Relaxed structures from a DFT study of Co on Ga's site at the threading mixed (a+c) dislocation in GaN (P63mc)

They can include metastable forms and reference structures, such as a clean host or a free molecule. Learned potentials proposed many of the starting structures, and made any amorphous part.

The defect in the dipole's cell (CoGa335N336, net moment 4 μB), relaxed in r2SCAN:
672
Lattice="19.2073 -19.3712 2.4399 18.9034 19.3712 -3.2153 0 0 10.3674" pbc="T T T"
N 16.954 11.996 -1.869
N 21.706 9.198 -1.78
N 20.169 11.983 -1.759
N 23.335 11.993 -1.797
N 15.479 14.844 -1.813
N 18.728 14.769 -1.661
Ga 13.677 10.167 -1.553
N 21.921 14.763 -1.639
Ga 28.04 7.449 -1.509
Ga 26.447 10.163 -1.377
N 20.63 17.536 -1.434
N 17.454 17.572 -1.445
Ga 16.892 10.12 -1.278
Ga 15.338 12.949 -1.32
Ga 24.911 7.424 -1.201
Ga 20.114 10.126 -1.16
Ga 23.294 10.152 -1.194
Ga 24.936 12.914 -1.19
Ga 26.619 4.717 -1.124
Ga 18.546 7.35 -1.139
Ga 21.756 7.379 -1.083
Ga 18.574 12.898 -1.131
Ga 21.773 12.906 -1.093
Ga 17.155 15.699 -1.003
Ga 20.335 4.609 -0.906
Ga 23.512 4.644 -0.932
Ga 20.36 15.672 -0.941
Ga 28.591 2.091 -0.79
Ga 25.461 1.911 -0.688
Ga 19.084 18.452 -0.715
Ga 35.336 0.977 -0.631
Ga 32.203 1.266 -0.617
Ga 19.143 1.82 -0.618
Ga 22.304 1.863 -0.625
Ga 30.314 -0.507 -0.485
N 32.566 4.784 -0.375
Ga 21.061 -0.929 -0.289
Ga 24.223 -0.891 -0.315
Ga 27.363 -0.809 -0.33
N 7.08 4.641 -0.28
Ga 12.851 0.536 -0.125
Ga 34.169 3.787 -0.117
N 10.353 4.575 -0.112
N 8.862 7.397 -0.062
Ga 26.215 -3.632 0.028
Ga 9.883 0.84 0.03
Ga 3.568 0.919 0.049
Ga 6.732 0.912 0.037
N 31.309 -4.39 0.118
N 10.523 10.209 0.099
Ga 29.49 -3.551 0.245
N 12.119 7.325 0.22
Ga 16.793 -3.801 0.319
Ga 5.444 3.696 0.262
Ga 8.654 3.664 0.331
N 29.552 4.798 0.267
N 13.716 4.409 0.404
N 27.978 7.47 0.431
N 13.721 10.182 0.42
Ga 7.211 6.469 0.454
Ga 11.927 3.575 0.558
Ga 10.428 6.413 0.64
N 15.328 7.284 0.592
N 26.403 10.183 0.568
N 15.374 12.969 0.648
Ga 31.274 -6.287 0.725
N 12.201 -4.773 0.724
Ga 31.188 4.079 0.713
N 24.889 7.417 0.745
N 16.916 10.124 0.687
Ga 15.397 -6.589 0.833
N 26.593 4.69 0.818
N 18.565 7.33 0.824
N 20.113 10.135 0.802
N 23.275 10.167 0.762
N 18.572 12.918 0.829
N 24.893 12.947 0.759
N 10.64 -7.437 0.881
N 17.13 4.504 0.931
Ga 29.605 6.605 0.883
N 21.759 7.371 0.871
Ga 12.081 9.207 0.866
N 21.748 12.93 0.86
N 33.483 -1.653 0.997
N 23.524 4.621 1.02
Ga 13.672 6.289 1.018
N 17.133 15.727 0.958
N 20.323 15.705 1.016
N 20.363 4.58 1.054
Ga 28.015 9.274 1.057
Ga 13.694 12.058 1.071
N 7.547 -7.387 1.23
Ga 13.845 -4.066 1.185
Ga 33.13 -3.533 1.244
N 28.647 2.009 1.16
Ga 15.276 9.176 1.188
N 19.043 18.494 1.238
Ga 12.274 -6.585 1.332
N 9.223 -4.666 1.263
N 35.357 1.03 1.328
N 32.235 1.343 1.322
N 19.171 1.778 1.342
N 22.336 1.832 1.333
N 25.498 1.873 1.271
Ga 26.5 6.533 1.314
Ga 24.875 9.25 1.335
Ga 16.933 11.982 1.348
N 30.295 -0.529 1.439
N 16.014 1.633 1.356
Ga 28.193 3.837 1.409
Ga 16.951 6.4 1.406
Ga 18.509 9.2 1.401
Ga 21.714 9.224 1.447
Ga 23.337 11.992 1.432
Ga 15.45 14.8 1.398
Ga 10.689 -9.24 1.496
N 6.157 -4.608 1.491
Ga 23.37 6.479 1.524
Ga 20.156 11.977 1.462
N 11.202 -1.986 1.562
N 24.248 -0.927 1.64
N 27.378 -0.854 1.62
Ga 15.61 3.506 1.593
Ga 20.189 6.45 1.554
Ga 18.703 14.745 1.56
Ga 21.902 14.747 1.589
N 8.057 -1.85 1.681
N 14.766 -1.367 1.707
N 17.907 -1.061 1.727
N 21.086 -0.968 1.668
Ga 35.143 -0.855 1.74
Ga 25.137 3.732 1.687
Ga 9.161 -6.505 1.775
Ga 10.829 -3.824 1.847
N 4.895 -1.832 1.756
N 12.834 0.567 1.805
Ga 18.812 3.65 1.75
Ga 21.999 3.696 1.776
N 34.142 3.869 1.817
Ga 17.43 17.535 1.779
Ga 20.602 17.513 1.793
N 23.036 -3.714 1.949
Ga 32.114 -0.579 1.883
N 19.876 -3.753 2.024
N 26.245 -3.674 1.989
N 3.594 0.943 2.004
N 6.757 0.939 1.992
N 9.897 0.881 1.982
Ga 27.158 1.033 1.992
Ga 30.357 1.475 2.028
N 23.07 -14.724 2.123
Ga 7.764 -3.709 2.13
Ga 17.673 0.826 2.109
Ga 20.81 0.908 2.084
Ga 23.973 0.949 2.052
Ga 33.849 2.015 2.126
N 19.9 -14.72 2.191
N 21.625 -6.488 2.192
N 24.819 -6.459 2.175
Ga 4.629 -3.692 2.25
N 29.514 -3.559 2.192
N 5.47 3.72 2.22
N 21.63 -11.98 2.271
N 24.828 -11.968 2.253
N 23.27 -9.225 2.263
N 26.488 -9.197 2.322
N 28.059 -6.398 2.325
N 16.772 -3.885 2.256
Ga 14.655 0.575 2.252
N 8.685 3.699 2.293
N 16.783 -14.654 2.385
N 18.474 -11.967 2.433
N 20.094 -9.247 2.361
N 18.474 -6.54 2.375
Ga 19.559 -1.886 2.444
Ga 22.721 -1.841 2.389
Ga 25.886 -1.791 2.384
Ga 29.053 -1.665 2.36
Ga 12.88 -1.404 2.406
Ga 9.706 -1.004 2.383
Ga 6.52 -0.931 2.448
N 7.233 6.489 2.414
Ga 19.607 -18.451 2.522
Ga 16.394 -2.038 2.535
Ga 3.347 -0.924 2.486
N 11.96 3.596 2.516
N 31.065 3.759 2.529
N 16.936 -9.257 2.62
N 10.464 6.431 2.607
Ga 21.476 -15.684 2.723
N 31.341 -6.291 2.703
Ga 21.495 -4.623 2.693
Ga 24.673 -4.584 2.671
Ga 11.564 1.698 2.714
Ga 2.045 1.847 2.731
Ga 8.385 1.817 2.724
Ga 5.213 1.85 2.709
Ga 18.337 -15.675 2.837
N 15.334 -11.935 2.753
Ga 23.239 -7.371 2.847
N 15.339 -6.561 2.772
Ga 27.931 -4.494 2.799
N 29.543 6.539 2.821
N 12.117 9.199 2.839
Ga 20.062 -12.918 2.942
Ga 23.224 -12.907 2.853
Ga 21.698 -10.153 2.94
Ga 24.876 -10.125 2.913
Ga 26.444 -7.326 2.902
Ga 18.39 -4.685 2.861
Ga 7.1 4.614 2.941
Ga 32.671 4.685 2.872
Ga 28.085 -10.112 3.037
N 13.785 -9.24 3.011
Ga 20.09 -7.41 2.953
N 13.726 -3.782 3.002
N 13.735 6.299 2.996
N 27.966 9.243 2.999
N 13.717 12.069 3.044
Ga 18.552 -10.162 3.119
Ga 29.679 -7.271 3.139
Ga 10.36 4.532 3.1
Ga 16.938 -12.884 3.179
N 12.201 -11.895 3.2
Ga 16.968 -7.441 3.236
N 33.116 -3.531 3.198
Ga 8.851 7.381 3.154
N 15.307 9.173 3.16
N 12.212 -6.529 3.272
Ga 15.318 -4.723 3.329
N 28.095 3.743 3.347
N 26.444 6.488 3.258
N 24.849 9.232 3.281
Ga 10.489 10.197 3.311
N 16.954 11.996 3.315
Ga 15.412 -10.143 3.448
N 10.634 -9.207 3.438
Ga 31.359 -4.422 3.355
N 16.978 6.379 3.372
Ga 12.08 7.3 3.43
N 18.523 9.194 3.362
N 21.708 9.215 3.401
N 20.169 11.987 3.42
N 23.335 11.998 3.382
N 15.479 14.845 3.37
N 15.54 3.519 3.528
Ga 29.698 4.745 3.512
N 20.181 6.429 3.514
N 23.333 6.449 3.477
N 18.728 14.77 3.523
N 21.921 14.764 3.544
Ga 13.829 -12.802 3.596
N 25.069 3.679 3.633
Ga 13.758 4.419 3.642
Ga 13.678 10.167 3.631
Ga 13.838 -7.446 3.669
N 9.102 -6.464 3.719
N 35.108 -0.814 3.692
N 18.769 3.621 3.708
N 21.947 3.654 3.729
Ga 28.039 7.449 3.674
N 20.63 17.537 3.75
N 17.454 17.572 3.739
N 10.734 -3.74 3.782
N 32.083 -0.564 3.819
Ga 15.295 7.292 3.802
Ga 26.446 10.163 3.808
Ga 12.263 -10.107 3.868
Ga 16.894 10.12 3.906
Ga 15.339 12.949 3.864
Ga 12.349 -4.729 3.969
N 20.755 0.859 4.038
N 23.908 0.895 4.008
N 27.088 0.974 3.952
N 30.291 1.359 3.967
Ga 18.546 7.352 4.044
Ga 24.911 7.426 3.982
Ga 20.114 10.135 4.029
Ga 23.298 10.161 3.995
Ga 24.936 12.916 3.994
Ga 10.706 -7.417 4.125
N 7.699 -3.66 4.076
N 17.624 0.787 4.058
N 33.842 2.095 4.075
Ga 17.084 4.555 4.144
Ga 26.618 4.717 4.06
Ga 21.757 7.397 4.108
Ga 18.574 12.9 4.053
Ga 21.774 12.908 4.09
N 4.578 -3.652 4.201
Ga 33.465 -1.725 4.217
N 14.618 0.547 4.185
Ga 17.155 15.7 4.181
Ga 20.359 15.673 4.243
N 22.669 -1.893 4.343
N 25.836 -1.848 4.339
N 28.976 -1.757 4.315
N 12.826 -1.329 4.342
N 9.647 -0.953 4.343
Ga 20.337 4.614 4.278
Ga 23.51 4.647 4.252
N 19.508 -1.94 4.398
N 3.297 -0.882 4.44
N 6.463 -0.884 4.404
Ga 28.59 2.091 4.393
N 19.63 -18.42 4.478
Ga 7.573 -7.386 4.472
Ga 9.253 -4.692 4.507
N 16.391 -2.115 4.486
Ga 25.461 1.912 4.495
Ga 19.084 18.452 4.468
N 21.445 -4.664 4.645
N 24.645 -4.619 4.631
Ga 35.336 0.976 4.553
Ga 32.203 1.266 4.567
Ga 15.989 1.71 4.579
Ga 19.144 1.822 4.566
Ga 22.304 1.864 4.559
N 21.494 -15.66 4.677
Ga 6.151 -4.623 4.726
Ga 30.314 -0.507 4.698
N 11.501 1.781 4.673
N 1.997 1.888 4.685
N 5.169 1.891 4.664
N 8.346 1.865 4.68
N 18.343 -15.642 4.787
N 23.233 -12.891 4.808
N 23.22 -7.387 4.801
N 18.315 -4.741 4.806
N 27.921 -4.546 4.769
Ga 11.15 -2.073 4.795
N 32.565 4.784 4.808
N 20.056 -12.901 4.891
N 21.684 -10.151 4.891
N 24.882 -10.122 4.871
N 20.046 -7.43 4.9
N 26.449 -7.342 4.866
Ga 8.026 -1.884 4.907
Ga 14.737 -1.285 4.944
Ga 17.886 -0.999 4.949
Ga 21.062 -0.928 4.895
Ga 24.223 -0.89 4.869
Ga 27.363 -0.809 4.854
N 7.08 4.641 4.903
N 28.11 -10.112 5.003
Ga 4.866 -1.854 4.984
N 16.91 -12.86 5.12
N 18.518 -10.161 5.064
N 29.715 -7.288 5.113
Ga 12.851 0.537 5.059
Ga 34.169 3.787 5.067
N 10.353 4.575 5.072
N 8.862 7.397 5.121
Ga 18.094 -17.505 5.241
N 16.901 -7.471 5.179
Ga 23.012 -3.679 5.176
Ga 26.215 -3.632 5.211
Ga 9.882 0.84 5.214
Ga 3.568 0.919 5.232
Ga 6.732 0.911 5.221
N 15.202 -4.813 5.267
N 31.309 -4.39 5.302
Ga 19.863 -3.712 5.257
N 10.524 10.209 5.283
Ga 19.953 -14.756 5.425
Ga 23.106 -14.752 5.352
N 15.357 -10.16 5.389
Ga 21.625 -6.462 5.424
Ga 24.802 -6.431 5.401
Ga 29.49 -3.551 5.429
Ga 5.444 3.695 5.446
N 12.119 7.325 5.404
N 13.762 -12.843 5.536
Ga 21.661 -11.991 5.504
Ga 24.839 -11.977 5.479
Ga 23.276 -9.215 5.493
Ga 26.475 -9.191 5.543
Ga 28.023 -6.377 5.544
Ga 16.793 -3.801 5.503
Ga 8.654 3.664 5.514
N 29.552 4.798 5.451
Ga 16.858 -14.707 5.626
Ga 20.12 -9.239 5.598
N 13.764 -7.479 5.61
Ga 18.496 -6.511 5.615
N 13.716 4.409 5.588
Ga 7.211 6.469 5.638
N 27.978 7.47 5.615
N 13.723 10.182 5.604
Ga 18.526 -11.986 5.672
Ga 11.927 3.575 5.742
N 12.201 -10.136 5.808
Ga 10.428 6.413 5.824
N 15.328 7.284 5.775
N 26.398 10.183 5.753
N 15.375 12.969 5.832
Ga 16.984 -9.267 5.862
Ga 31.274 -6.287 5.908
N 12.201 -4.773 5.907
Ga 31.188 4.079 5.897
N 24.889 7.419 5.928
N 16.92 10.124 5.872
N 23.269 10.18 5.939
N 24.892 12.95 5.943
Ga 15.4 -11.972 5.994
Ga 15.397 -6.589 6.017
N 26.593 4.69 6.002
N 18.565 7.332 6.007
Ga 12.082 9.207 6.05
N 20.117 10.15 5.982
N 18.573 12.921 6.013
N 21.749 12.934 6.043
N 10.64 -7.437 6.064
N 17.13 4.505 6.115
Ga 29.604 6.605 6.066
N 21.762 7.364 6.073
N 17.133 15.728 6.142
N 33.483 -1.653 6.181
N 20.362 4.578 6.237
N 23.526 4.617 6.203
Ga 13.672 6.289 6.201
Ga 28.012 9.274 6.241
N 20.324 15.706 6.199
Ga 13.842 -9.27 6.254
N 28.647 2.009 6.344
Ga 13.694 12.058 6.254
Ga 12.27 -11.933 6.443
N 7.547 -7.387 6.415
N 9.224 -4.666 6.447
Ga 13.845 -4.066 6.368
Ga 33.129 -3.533 6.428
Ga 15.277 9.175 6.372
N 19.042 18.494 6.422
Ga 12.274 -6.585 6.516
N 35.356 1.03 6.512
N 32.235 1.344 6.506
N 16.014 1.634 6.54
N 19.171 1.777 6.525
N 22.336 1.831 6.516
N 25.498 1.872 6.454
Ga 26.5 6.534 6.498
Ga 24.865 9.249 6.521
Ga 16.935 11.983 6.531
N 30.295 -0.529 6.623
Ga 28.193 3.837 6.592
Ga 16.951 6.401 6.59
Ga 18.517 9.2 6.585
Co 21.713 9.223 6.626
Ga 23.336 11.996 6.621
Ga 15.45 14.8 6.582
Ga 10.689 -9.24 6.68
N 6.158 -4.606 6.674
N 11.202 -1.986 6.746
Ga 20.185 6.45 6.739
Ga 23.375 6.476 6.709
Ga 20.16 11.981 6.652
Ga 18.703 14.747 6.744
N 24.248 -0.927 6.823
N 27.378 -0.855 6.804
Ga 15.61 3.506 6.776
Ga 21.902 14.75 6.773
N 4.895 -1.831 6.94
N 8.058 -1.85 6.864
N 14.766 -1.367 6.89
N 17.907 -1.061 6.911
N 21.086 -0.968 6.852
Ga 35.143 -0.854 6.924
Ga 18.811 3.649 6.934
Ga 25.139 3.73 6.871
Ga 9.161 -6.505 6.959
Ga 10.829 -3.824 7.03
N 12.834 0.567 6.989
Ga 21.999 3.696 6.959
N 34.142 3.869 7.001
Ga 17.43 17.536 6.963
Ga 20.602 17.514 6.977
N 23.036 -3.714 7.133
Ga 32.114 -0.578 7.066
N 18.045 -17.456 7.195
N 19.876 -3.753 7.208
N 26.245 -3.674 7.173
N 3.594 0.943 7.188
N 6.757 0.94 7.176
N 9.897 0.881 7.165
Ga 23.973 0.949 7.236
Ga 27.158 1.033 7.176
Ga 30.357 1.474 7.211
N 23.07 -14.724 7.307
Ga 7.765 -3.709 7.314
Ga 17.673 0.826 7.292
Ga 20.81 0.908 7.268
Ga 33.849 2.015 7.31
N 19.9 -14.72 7.375
N 24.828 -11.968 7.437
N 23.27 -9.225 7.447
N 21.625 -6.488 7.376
N 24.819 -6.459 7.358
N 16.772 -3.885 7.44
Ga 4.629 -3.691 7.433
N 29.514 -3.559 7.376
Ga 14.655 0.575 7.436
N 5.47 3.72 7.404
N 21.63 -11.98 7.455
N 20.094 -9.247 7.545
N 26.488 -9.197 7.505
N 28.059 -6.398 7.509
Ga 29.053 -1.665 7.544
N 8.685 3.699 7.477
N 16.783 -14.654 7.569
N 18.475 -11.968 7.617
N 18.474 -6.54 7.558
Ga 19.559 -1.886 7.627
Ga 22.721 -1.842 7.573
Ga 25.886 -1.791 7.568
Ga 12.88 -1.403 7.59
Ga 9.706 -1.004 7.567
Ga 6.52 -0.931 7.632
N 7.233 6.489 7.598
Ga 19.607 -18.451 7.706
Ga 16.394 -2.038 7.719
Ga 3.347 -0.923 7.669
N 11.96 3.596 7.7
N 31.065 3.76 7.713
N 16.936 -9.257 7.804
N 10.464 6.431 7.79
Ga 21.476 -15.684 7.907
N 15.333 -11.935 7.937
N 31.341 -6.291 7.887
Ga 21.495 -4.624 7.877
Ga 24.673 -4.584 7.855
Ga 11.564 1.699 7.898
Ga 2.045 1.847 7.915
Ga 8.385 1.817 7.907
Ga 5.213 1.85 7.893
Ga 18.337 -15.675 8.021
Ga 23.224 -12.907 8.037
Ga 23.239 -7.371 8.03
N 15.339 -6.561 7.956
Ga 18.39 -4.685 8.044
Ga 27.931 -4.495 7.982
N 29.543 6.539 8.005
N 12.117 9.199 8.022
Ga 20.062 -12.919 8.126
Ga 21.698 -10.153 8.123
Ga 24.876 -10.125 8.096
Ga 20.09 -7.41 8.137
Ga 26.444 -7.326 8.086
Ga 7.1 4.614 8.125
Ga 32.671 4.685 8.056
Ga 28.085 -10.112 8.22
N 13.784 -9.24 8.195
N 13.726 -3.782 8.186
N 13.734 6.299 8.18
N 27.967 9.243 8.182
N 13.717 12.069 8.228
Ga 18.552 -10.162 8.303
Ga 29.679 -7.271 8.323
Ga 10.36 4.532 8.284
Ga 8.851 7.381 8.338
N 15.306 9.173 8.344
Ga 16.938 -12.884 8.362
N 12.201 -11.895 8.384
Ga 16.968 -7.441 8.42
N 33.116 -3.531 8.382
N 26.445 6.488 8.442
N 12.212 -6.529 8.455
Ga 15.317 -4.723 8.513
Ga 31.359 -4.423 8.539
N 28.095 3.743 8.531
N 18.521 9.194 8.545
N 24.849 9.232 8.465
Ga 10.489 10.197 8.494
Ga 15.412 -10.143 8.631
N 10.631 -9.207 8.622
N 16.977 6.379 8.556
Ga 12.079 7.3 8.613
N 15.54 3.519 8.712
Ga 29.698 4.745 8.696
N 20.176 6.421 8.694
N 23.338 6.442 8.658
Ga 13.829 -12.802 8.78
N 25.07 3.677 8.817
Ga 13.757 4.419 8.826
Ga 13.838 -7.446 8.853
N 9.101 -6.464 8.903
N 35.108 -0.813 8.876
N 18.767 3.618 8.892
N 21.947 3.652 8.913
N 10.734 -3.741 8.966
N 32.083 -0.564 9.002
Ga 15.295 7.291 8.986
Ga 12.262 -10.107 9.052
N 27.088 0.974 9.136
Ga 12.349 -4.729 9.153
N 17.623 0.786 9.242
N 20.755 0.858 9.221
N 23.908 0.894 9.192
N 30.29 1.359 9.15
Ga 10.705 -7.417 9.309
N 7.699 -3.659 9.26
N 33.842 2.095 9.259
Ga 17.084 4.555 9.328
N 4.578 -3.65 9.385
Ga 33.465 -1.725 9.401
N 14.618 0.547 9.369
N 22.669 -1.893 9.527
N 25.836 -1.848 9.523
N 28.977 -1.757 9.499
N 12.826 -1.329 9.526
N 9.647 -0.953 9.527
N 19.508 -1.941 9.582
N 3.297 -0.881 9.624
N 6.463 -0.884 9.588
N 19.63 -18.42 9.662
Ga 7.571 -7.386 9.655
Ga 9.252 -4.692 9.69
N 16.391 -2.116 9.67
N 21.445 -4.664 9.829
N 24.644 -4.619 9.814
Ga 15.989 1.709 9.762
N 5.169 1.891 9.848
N 21.494 -15.66 9.86
Ga 6.151 -4.621 9.91
N 11.502 1.782 9.856
N 1.997 1.889 9.868
N 8.346 1.865 9.864
N 18.343 -15.641 9.97
N 23.233 -12.891 9.991
N 23.22 -7.387 9.985
N 26.448 -7.342 10.05
N 18.315 -4.742 9.989
N 27.921 -4.546 9.953
Ga 11.15 -2.073 9.979
N 20.056 -12.901 10.075
N 21.684 -10.151 10.074
N 24.882 -10.122 10.054
N 20.046 -7.43 10.084
Ga 8.026 -1.883 10.091
Ga 14.736 -1.286 10.128
Ga 17.886 -0.999 10.132
N 18.518 -10.161 10.248
N 28.11 -10.112 10.186
Ga 4.867 -1.853 10.168
N 16.91 -12.86 10.304
N 29.715 -7.288 10.297
Ga 18.094 -17.505 10.425
N 16.901 -7.471 10.362
Ga 19.864 -3.713 10.44
Ga 23.012 -3.679 10.36
Ga 23.106 -14.751 10.536
N 15.202 -4.813 10.45
Ga 19.953 -14.756 10.609
N 15.357 -10.159 10.573
Ga 21.625 -6.462 10.608
Ga 24.802 -6.431 10.584
N 13.762 -12.843 10.72
Ga 21.661 -11.991 10.688
Ga 24.839 -11.977 10.662
Ga 23.276 -9.215 10.676
Ga 26.475 -9.191 10.727
Ga 28.023 -6.377 10.728
Ga 16.858 -14.707 10.809
Ga 20.12 -9.239 10.781
N 13.764 -7.479 10.793
Ga 18.496 -6.511 10.799
Ga 18.526 -11.986 10.856
N 12.201 -10.136 10.992
Ga 16.984 -9.267 11.045
Ga 15.4 -11.972 11.178
Ga 13.842 -9.27 11.438
Ga 12.27 -11.933 11.627
N 18.045 -17.456 12.379
